r2SCAN on r2SCAN+rVV10 geometries predicts that a C atom (in C2H3O2; bonded to 2 O and C, and to C of the surface) of reacted acetic acid (split into C2H3O2 (on C and Si) and H (on C)) on unterminated 4H-SiC(11-20) surface (0.93 nm⁻² coverage) (remark: other products may be lower) has a Bader effective charge of carbon in the ground state of 1.07 e, a QTAIM charge of C in the presence of the core hole, including the hole's charge of 0.03 e and an extra electrons in the adsorbate's Bader volumes with the core hole relative to the ground state (overestimate of charge transfer) of 0.69.

r2SCAN on r2SCAN+rVV10 geometries gives a C atom (bonded to 3 C; 3.8 Å above the adsorbate-free surface's top heavy atom) of intact adsorbed Mg(EtCp)2 on (0001)-oriented α-Al<sub>2</sub>O<sub>3</sub> with its surface hydroxylated to 15.3 bridging OH per nm² (0.73 nm⁻² coverage) (remark: partly dissociated, with a bond stretched by over 18%) a Bader effective charge of carbon in the ground state of -0.10 e, a QTAIM charge of C in the presence of the core hole, including the hole's charge of -1.23 e and an extra electrons in the adsorbate's Bader volumes with the core hole relative to the ground state (overestimate of charge transfer) of 0.09.